At the LAK on r2SCAN geometries level, an O atom (bonded to 1 In and 3 Zn; to 1 In, 1 Ga and 2 Zn without the defect; 2.29 Å from the defect) at an O vacancy (charge 0; the missing O was bonded to 1 In, 1 Ga and 2 Zn; nearest metals Zn at 1.7 Å, Zn at 1.7 Å, Ga at 1.7 Å, In at 2.4 Å and In at 3.4 Å) in amorphous InGaZnO₄ quenched at 270 K/ps (remark: such values missed their lab check; a learned potential made the glass; includes a lasting rearrangement of the glass) shows a quadrupole coupling C_Q of ¹⁷O of 3.36 MHz.